[HISS] RuIr₃ (space group P6̄m2, no. 187): density of states N(E) averaged over approximately EF ± 0.2 eV = 0.806 states/eV per atom, avg. Fermi velocity vF = 6.342 10⁵ m/s
[HISS] ScIrGa2 (space group Cmcm): density of states N(E) averaged over approximately EF ± 0.2 eV = 0.430 states/eV per atom